DFT results

Ag2AuCa4In [R-3m]; r2SCAN+SOC; density of states N(E) averaged over approximately E_F ± 0.4 eV 0.537 states/eV per atom
ordered Cd0.8Zn0.2S (100) surface [Imm2], film thickness 8.1 Å; DFT-PBEsol; electron affinity (EA) 4.23 eV
half-Heusler HfRuSb; hybrid DFT (HSE06); density of states N(E) averaged over approximately E_F ± 0.4 eV 0.879 states/eV per atom
BaSrCuGe, (11-20) film, about 9 Å thick (on the ordered crystal's own axes); DFT-PBEsol; density of states N(E) averaged over approximately E_F ± 0.2 eV 0.750 states/eV per atom
Rh3Ru4 (0001) surface [P6_3/m], film thickness 8.5 Å; DFT (LDA); computed band gap E_g 0.00 eV
yttrium oxyselenide [I4/mmm]; HSE03+SOC; volume 17.6 Å³/atom
Hg6S5Te [C2], chlorine dopant on a sulfur site (Cl_S) (site 3 of 3), site fraction 1/15; r2SCAN+D3(BJ) (remark: doubtful); substitution energy E_sub 0.40 eV
Ag14GaGe [Amm2], neutral native gallium interstitial (Ga_i), supercell size: 32 atoms; DFT (r2SCAN); density of states N(E) averaged over approximately E_F ± 0.4 eV 0.244 states/eV per atom
Ba2Fe2OSe2F2 [I4/mmm], neutral Fe interstitial, 36-atom cell; DFT (r2SCAN); largest displacement of a host atom 0.517 Å
C2N4Sn [Pn-3m]; hybrid DFT (HSE06); 50th-percentile optical transition energy 8.874 eV
BaGaGe [P63/mmc], Si substituting for Ge, 25% Si; DFT (r2SCAN); density of states N(E) averaged over approximately E_F ± 0.4 eV 0.426 states/eV per atom
Co3Pt (100) surface [I4/mmm], film thickness 3.6 Å; DFT-PBEsol; density of states N(E) averaged over approximately E_F ± 0.2 eV 1.194 states/eV per atom; near-E_F spin polarization -70.10 %; largest atomic spin magnetic moment 1.935 Bohr magnetons